Computed values

MoO$_2$ on Si-terminated hexagonal MoSi$_2$(10$\bar{1}$1) | detailed balance with unit sticking on optB88-vdW//rev-vdW-DF2 (remark: the same calculation in rev-vdW-DF2 missed its lab check on binding energies) | base-10 logarithm of the desorption rate constant in s⁻¹ at 200 °C: -44.6 | base-10 logarithm of the desorption rate constant in s⁻¹ at 300 °C: -33.5 | base-10 logarithm of the desorption rate constant in s⁻¹ at 400 °C: -25.8
adsorbed TaF$_3$ on ε-TaN(10$\bar{1}$1) (N termination) | detailed balance with unit sticking on RPBE//rev-vdW-DF2 (remark: the same calculation in rev-vdW-DF2 missed its lab check on binding energies) | base-10 logarithm of the desorption rate constant in s⁻¹ at 200 °C: -21.0 | base-10 logarithm of the desorption rate constant in s⁻¹ at 300 °C: -14.3 | base-10 logarithm of the desorption rate constant in s⁻¹ at 400 °C: -9.6
Ir(hfac)(CO)2 adsorbed on Ir(111), hfac: hexafluoroacetylacetonate | detailed balance with unit sticking on rev-vdW-DF2 (remark: this method missed its lab check on binding energies) | base-10 logarithm of the desorption rate constant in s⁻¹ at 200 °C: -10.7 | base-10 logarithm of the desorption rate constant in s⁻¹ at 300 °C: -5.4 | base-10 logarithm of the desorption rate constant in s⁻¹ at 400 °C: -1.8
Mo(110) with adsorbed HCOOH | detailed balance with unit sticking on RPBE//rev-vdW-DF2 (remark: the same calculation in rev-vdW-DF2 missed its lab check on binding energies) | base-10 logarithm of the desorption rate constant in s⁻¹ at 200 °C: 11.0 | base-10 logarithm of the desorption rate constant in s⁻¹ at 300 °C: 12.1 | base-10 logarithm of the desorption rate constant in s⁻¹ at 400 °C: 12.9
N(CH3)3 adsorbed on Ru(0001) | detailed balance with unit sticking on optB88-vdW//rev-vdW-DF2 (remark: the same calculation in rev-vdW-DF2 missed its lab check on binding energies) | base-10 logarithm of the desorption rate constant in s⁻¹ at 200 °C: 3.3 | base-10 logarithm of the desorption rate constant in s⁻¹ at 300 °C: 5.7 | base-10 logarithm of the desorption rate constant in s⁻¹ at 400 °C: 7.3
F_ad on the Ni/Si-terminated (111) facet of NiSi | detailed balance with unit sticking on r2SCAN+rVV10//rev-vdW-DF2 (remark: the same calculation in rev-vdW-DF2 missed its lab check on binding energies) | base-10 logarithm of the desorption rate constant in s⁻¹ at 200 °C: -44.8 | base-10 logarithm of the desorption rate constant in s⁻¹ at 300 °C: -34.4 | base-10 logarithm of the desorption rate constant in s⁻¹ at 400 °C: -27.2
AlF$_3$ on Al/Ni-terminated NiAl(110) | detailed balance with unit sticking on r2SCAN+rVV10//rev-vdW-DF2 (remark: the same calculation in rev-vdW-DF2 missed its lab check on binding energies) | base-10 logarithm of the desorption rate constant in s⁻¹ at 200 °C: -5.9 | base-10 logarithm of the desorption rate constant in s⁻¹ at 300 °C: -2.0 | base-10 logarithm of the desorption rate constant in s⁻¹ at 400 °C: 0.8
Al(CH$_3$)I$_2$ adsorbed on Al-terminated γ-TiAl(110) | detailed balance with unit sticking on optB88-vdW//rev-vdW-DF2 (remark: the same calculation in rev-vdW-DF2 missed its lab check on binding energies; some starts fell apart, so it may be short-lived) | base-10 logarithm of the desorption rate constant in s⁻¹ at 200 °C: -2.0 | base-10 logarithm of the desorption rate constant in s⁻¹ at 300 °C: 1.3 | base-10 logarithm of the desorption rate constant in s⁻¹ at 400 °C: 3.7
AlCl2F(ads) on Al3Ta(110) with Al termination | detailed balance with unit sticking on r2SCAN+rVV10//rev-vdW-DF2 (remark: the same calculation in rev-vdW-DF2 missed its lab check on binding energies) | base-10 logarithm of the desorption rate constant in s⁻¹ at 200 °C: -9.6 | base-10 logarithm of the desorption rate constant in s⁻¹ at 300 °C: -5.0 | base-10 logarithm of the desorption rate constant in s⁻¹ at 400 °C: -1.8
CH3C(CH3)O adsorbed on Rh(111) | detailed balance with unit sticking on rev-vdW-DF2 (remark: this method missed its lab check on binding energies) | base-10 logarithm of the desorption rate constant in s⁻¹ at 200 °C: 9.1 | base-10 logarithm of the desorption rate constant in s⁻¹ at 300 °C: 10.7 | base-10 logarithm of the desorption rate constant in s⁻¹ at 400 °C: 11.8
iPr-dad adsorbed on Co/Si-terminated CoSi2(110), iPr-dad: 1,4-diisopropyl-1,4-diazabutadiene | detailed balance with unit sticking on rev-vdW-DF2 (remark: this method missed its lab check on binding energies) | base-10 logarithm of the desorption rate constant in s⁻¹ at 200 °C: -7.6 | base-10 logarithm of the desorption rate constant in s⁻¹ at 300 °C: -2.7 | base-10 logarithm of the desorption rate constant in s⁻¹ at 400 °C: 0.6
SiI2 adsorbed on Si/Ti-terminated C54-TiSi2(131) (axes a < b < c) | detailed balance with unit sticking on rev-vdW-DF2 (remark: this method missed its lab check on binding energies; some starts fell apart, so it may be short-lived) | base-10 logarithm of the desorption rate constant in s⁻¹ at 200 °C: -14.7 | base-10 logarithm of the desorption rate constant in s⁻¹ at 300 °C: -9.2 | base-10 logarithm of the desorption rate constant in s⁻¹ at 400 °C: -5.3